molybdenum silicide MoSi2 (space group I4/mmm, no. 139), aluminum incorporated on the molybdenum sublattice (AlMo) / r2SCAN + defect scattering theory (remark: not checked against measurements; only the initial slope, as a whole at.% may add far less; may not be converged with the cell's size) / direction-averaged residual resistivity per atomic percent in the dilute limit 201 μΩ cm per at.% / Δρ_0,a/c in the dilute limit 269 μΩ cm per at.% / out-of-plane (c-axis) residual resistivity per at.%, dilute limit 65.4 μΩ cm per at.%
O-site Cl dopant in amorphous InGaZnO (In/Ga/Zn = 1/1/2) / HISS (remark: a learned potential made the glass; not checked against measurements; some of its traps are shallow in r2SCAN, and may ionise in a larger cell) / spread (1σ) of the +1/-1 defect transition level over sites 0.51 eV
gas-phase dissociative ionization e⁻ + AsMe2(SMe) → AsMe(SMe) + CH3⁺ + 2 e⁻ / CCSD(T)//ωB97X-D3(BJ) (remark: not checked against measurements) / thermochemical threshold at 0 K 12.38 eV
C-type Dy2O3, nitrogen at an interstitial site (N_i) / hybrid DFT (HSE06) (remark: a lower state may be missing; the guest may have taken a host atom's site; a further charge may be stable; this method missed its lab check) / lowest thermodynamically stable charge state -3 e
gaseous SiH2ClI⁻, doublet, anion of: chloroiodosilane / ωB97X-D3(BJ) / Hirshfeld charge of the silicon atom 0.04 e / charge on each hydrogen atom by Hirshfeld partitioning -0.11 e / Hirshfeld charge of the chlorine atom -0.35 e / Hirshfeld charge of the iodine atom -0.47 e / Hirshfeld spin on Si 0.58 / Hirshfeld spin on each H 0.03
amorphous In-Ga-Zn oxide (In:Ga:Zn = 2:1:1), Ga atom (bonded to 5 O; to 4 O without the defect; 3.09 Å from the defect) at interstitial H (charge -1; as a hydroxyl; nearest metals Ga at 2.4 Å, In at 2.5 Å, In at 2.6 Å, Zn at 2.7 Å and In at 3.0 Å) / LAK on r2SCAN geometries (remark: such values missed their lab check; a learned potential made the glass; it may ionize in a larger cell; metals trap two of the electrons, and in HSE06 such forms are almost never as stable as charge +1) / ⁷¹Ga quadrupole coupling constant (C_Q) 18.0 MHz
amorphous HfO2 with 6.7×10¹⁴ OH/cm², tricarbonyl(trimethylenemethane)ruthenium adsorbed on a full inhibitor layer of acetylacetone (enol) (bound by Hacac + OH* → C5H7O2* + H2O; 3.3 per nm²), less one molecule per cell,, 1.19 nm² cell, gas at 10 Pa / transition-state theory on r2SCAN+rVV10 (remark: not checked against measurements; one patch of a glass that a learned potential made; with estimated vibrations) / base-10 logarithm of the equilibrium fractional coverage of the intact adsorbate at 250 °C, without reactions -9.5
Si(001)-(2×1):H surface, apart from the reacting sites, reaction PH2* + H* → PH* + H2(g) (elimination from an adsorbed fragment; the group's H leaves with the other site's H, and its P atom bonds to that site) at neighbouring atoms of two dimers in one row (Si-PH2 and Si-H), 2.36 nm² cell / transition-state theory on HSE06-D3(BJ)//r2SCAN+rVV10 (remark: not checked against measurements) / log10 of the rate constant in s⁻¹ at 400 °C -2.6 / log10 of the rate constant in s⁻¹ at 600 °C 1.5 / log10 of the rate constant in s⁻¹ at 800 °C 4.1 / log10 of the rate constant in s⁻¹ at 1000 °C 5.9
nickel silicide NiSi2 (space group Fm-3m, no. 225), magnesium incorporated on the nickel sublattice (MgNi) / RPBE (remark: not checked against measurements) / relaxation volume ΔV_rel 18.5 Å3 / strain derivative of the formation energy under tensile biaxial strain in the (001) plane -93 meV/% / formation energy change per unit tensile strain under [100] uniaxial stress -27 meV/%
the gas-phase reaction PH2(tBu) + H2O → PH(tBu)(OH) + H2 / CCSD(T)//PBE0-D3(BJ) (remark: not checked against measurements; the barrier from the reactants' complex may be much higher) / one-step activation enthalpy at 298 K relative to the separated reactants 266.2 kJ/mol
antiparallel bilayer of InSe in AbbA CbbC stacking, sites lettered from the bottom, anions in capitals / rev-vdW-DF2 (remark: not checked against measurements) / rigid-layer shear mode frequency 14.5 1/cm / out-of-plane rigid-layer mode frequency 22.3 1/cm
bare Cu(100) following bromine adsorption, 7.9 × 10¹⁴ cm⁻² Br added, 1.01 nm² cell / r2SCAN+rVV10 (remark: this method missed its lab check on level shifts) / electronic work function 5.06 eV / Φ(modified) − Φ(unmodified) 0.46 eV
gaseous Mo(C4H6)(CO)⁻, doublet, anion of: (butadiene)(carbonyl)molybdenum / B2GP-PLYP-D3(BJ)//ωB97X-D3(BJ) (remark: a ground state's spin is unsure) / electronic spin-state splitting E_quartet − E_doublet 0.53 eV
the reaction SiI2N(C(CH3)(NCH3))(CH3)* → Me-amd* + SiI2* on Ru/Si-terminated CsCl-type RuSi(110), Me-amd: N,N'-dimethylacetamidinate / r2SCAN+rVV10//rev-vdW-DF2 (remark: not checked against measurements) / Δ_rE for separately adsorbed species 0.39 eV
individual copper adatom on a two-monolayer pseudomorphic tungsten film on Ta(110) / transition-state theory on PBEsol with r2SCAN+rVV10's prefactor (remark: not checked against measurements; the added element's arrangement is assumed) / hop frequency per pathway in the easiest direction at 25 °C 370000 s⁻¹ / hop frequency per pathway in the easiest direction at 100 °C 6.7e+06 s⁻¹ / hop frequency per pathway in the easiest direction at 250 °C 1.8e+08 s⁻¹ / hop frequency per pathway in the easiest direction at 400 °C 1.1e+09 s⁻¹
bare Ru(0001) surface, O atom (in C5H7O2; bonded to C, and to Ru of the surface; O-C 1.31 Å, O-surface Ru 2.03 Å) of the adsorbed product of the step Cu(acac)2 → Cu(acac)* + acac*, coverage 0.99 per nm² / RPBE ΔSCF on r2SCAN+rVV10 geometries (remark: not checked against measurements; the product may have lower forms) / O 1s CLS relative to O coordinated to 2 H in an isolated H2O molecule, with the pre-adsorption surface work function added -4.50 eV
amorphous In-Ga-Zn-O (In:Ga:Zn = 2:2:1), In atom (bonded to 5 O; to 6 O without the defect; 3.83 Å from the defect) at interstitial H (charge -1; as H on metal; nearest metals Ga at 1.6 Å, In at 1.9 Å, Ga at 2.7 Å, Zn at 3.1 Å and Ga at 3.2 Å) / HSE06 on r2SCAN geometries (remark: such values missed their lab check, which had only other elements; a learned potential made the glass; usually not the lowest form at this charge) / C_Q(¹¹⁵In) -132 MHz
gas-phase reaction cyclo[C(CH3)CH2CH2CH2CH] → cyclo[C(CH3)CH2CH2CHCH] + H / a collision-limit estimate on ωB97M(2)//PBE0-D3(BJ) with Lindemann falloff (remark: not checked against measurements) / upper bound on the rate constant as log10(k/s⁻¹), 300 °C, 100 Pa N2 -15.5
Ir (space group Fm-3m, no. 225), under a constant hydrostatic pressure of 4 GPa, in tension along [100], other stresses relaxed, stress and strain counted from the hydrostatic state / DFT (r2SCAN) / volumetric strain at a tensile strain of 1% 0.4 % / volumetric strain at a tensile strain of 2.5% 1.1 % / volumetric strain at a tensile strain of 5% 2.4 % / volumetric strain at a tensile strain of 7.5% 3.7 % / volumetric strain at a tensile strain of 10% 5.0 %
[MnCl(OH)(H2O)4] in water, octahedral, sextet / ωB97M-V/SMD//B3LYP-D4 with 12 explicit outer waters / total intrinsic atomic orbital (IAO) charge on the outer waters 0.06 e
a-GaZnO (Ga:Zn = 1:5), O atom (neighbours Zn at 1.83 Å (which has 3 O), Zn at 1.89 Å (5 O), Zn at 1.94 Å (4 O); 3.22 Å from the defect) at an O vacancy (charge +2; the missing O was bonded to 4 Zn; nearest metals Zn at 2.3 Å, Zn at 2.7 Å, Zn at 2.8 Å, Zn at 3.4 Å and Zn at 3.7 Å) / LAK ΔSCF on r2SCAN geometries (remark: not checked against measurements; a learned potential made the glass; without the cell's charged background, about 0.2 eV higher per unit of positive charge) / XPS chemical shift ΔE_b of the O 1s level relative to its mean in the defect-free film -0.86 eV
dissociative electron attachment to gas-phase RhCl2(NH2) yielding Cl⁻ and RhCl(NH2) / PBE0-D3(BJ)//ωB97X-D3(BJ) (remark: not checked against measurements; a ground state's spin is unsure) / thermochemical threshold at 0 K -0.64 eV
isolated neutral Nb–In diatomic system, lowest electronic state found, relative to the separate atoms / scalar-relativistic ωB97M-V (remark: not checked against measurements) / E_int at R = 0.35 Å 8050.5 eV / E_int at R = 0.4 Å 5533.1 eV / E_int at R = 0.45 Å 3935.3 eV / E_int at R = 0.5 Å 2900.7 eV / E_int at R = 0.6 Å 1672.9 eV / E_int at R = 0.7 Å 987.9 eV
LaF3(0001), top La atom (originally bonded to 9 F) carrying 3 CH3 (the surface has 3 F fewer), 1.33 nm² cell / r2SCAN+rVV10 / Bader charge of the La atom 2.24 e / total ligand charge from Bader analysis -1.98 e / outward relaxation of the La atom 0.05 Å / shortest La–surface bond length 2.39 Å / number of unbroken bonds between the La atom and the surface 6
the gas-phase ion-pair formation e⁻ + B(OH2) → B⁻ + H2O⁺ + e⁻ / ωB97M-V//ωB97X-D3(BJ) (remark: not checked against measurements; the neutral has a lower form) / thermochemical threshold at 0 K 12.38 eV
the gas-phase dissociative electron attachment e⁻ + BH2(NCO) → BH(NCO) + H⁻ / ωB97M-V//ωB97X-D3(BJ) (remark: not checked against measurements) / thermochemical threshold at 0 K 3.63 eV
hydrated HS⁻ ion in solution, singlet; ligand, in any protonation state: sulfide / ωB97M-V/SMD//B3LYP-D4 with 12 explicit outer waters / mean sum of IAO partial charges on the outer water molecules -0.31 e
amorphous Ta2O5 with 4.7 OH per nm², reaction O-H* + HfCl4 → O-HfCl3* + HCl at a full inhibitor layer of ethanol (bound by EtOH + OH* → C2H5O* + H2O; 4.7 per nm²), less one molecule per cell,, 1.27 nm² cell / ωB97M-V//r2SCAN+rVV10 (remark: not checked against measurements; one patch of a glass that a learned potential made; the slab has a lower form) / E_TS − E(separated reactants) -1.18 eV / activation barrier relative to the adsorbed state 0.37 eV / transition-state destabilization by the inhibitor (positive if raised), inhibited minus uninhibited surface at their respective best sites 0.19 eV / energy change of reaction from isolated reactants to adsorbed products -1.69 eV / ΔE_rxn (separated reactants → separated products) -1.70 eV
isolated slab with 6 metal-atom layers built from bulk ferroelectric Pca21 ZrO2 in the (010) orientation, polar axis c, with 2 HCl taken up on each face per 27 Å² cell / HSE06 on r2SCAN+rVV10 geometries (remark: this method missed its lab check; sensitive to the arrangement of H; the k-mesh can miss a band edge) / IP (bulk VBM, average of both sides) 9.53 eV
α-quartz SiO2(0001) with 9.7 geminal silanols per nm², etch step (*O)2SiF(OH) + HF(g) → (*O)2SiF2 + H2O(g) (HF replacing OH), 1.44 nm² cell / RPBE//r2SCAN+rVV10 (remark: r2SCAN+rVV10 missed its lab check on barriers) / E_a (from the adsorbed state) 1.20 eV / relative TS energy (separated reactants = 0) 0.92 eV / transition-state energy relative to the adsorbed products 0.94 eV
the reaction NH3* → NH2* + H* on Mo(110) precovered with 5.3 Cl per nm², 1.12 nm² cell / optB88-vdW//rev-vdW-DF2 (remark: not checked against measurements) / Δ_rE for separately adsorbed species -0.52 eV
adsorbed SiF3I on the Si-terminated (011) surface of MnP-type RhSi (axis convention b < a < c) / detailed balance with unit sticking on r2SCAN+rVV10//rev-vdW-DF2 (remark: the same calculation in rev-vdW-DF2 missed its lab check on binding energies) / base-10 logarithm of the desorption rate constant in s⁻¹ at 200 °C 11.3 / base-10 logarithm of the desorption rate constant in s⁻¹ at 300 °C 12.0 / base-10 logarithm of the desorption rate constant in s⁻¹ at 400 °C 12.5